[r2SCAN+rVV10] antipolar orthorhombic (Pbca) ZrO2 with Sn on 6.25% of the cation sites, clamped to the polar phase's (001) plane at +2% biaxial strain, in its own lowest orientation, one quasi-random Zr30Sn2O64 cell: effective number of nearest neighbors of Sn = 6.8, mean bond length around Sn = 2.149 Å, effective number of nearest neighbors of Zr = 6.8, mean bond length around Zr = 2.164 Å, effective number of nearest neighbors of O = 3.4, mean bond length around O = 2.160 Å